[PBEsol] In1 Se1 Te1 Tl1 [Ima2, orthorhombic], +1% biaxial strain in the (010) plane: longest distance from Tl to its first shell of neighbours = 3.525 Å, strain normal to the (010) plane = -0.855 %
[GLLB-SC] ordered Ge0.1875Si0.8125 [Cm, monoclinic], -0.8% biaxial strain in the (001) plane: electron effective mass = 0.29 m_e
[rev-vdW-DF2] ordered GeS0.25Se0.625Te0.125 [Pm, monoclinic], +1% uniaxial strain along [100]: longest distance from Te to its first shell of neighbours = 2.789 Å, mean transverse strain = -0.310 %
[RPBE] ordered Ta0.5Nb0.5C [P-3m1, trigonal]: density of states within about 0.4 eV of the Fermi level = 0.323 states/eV per atom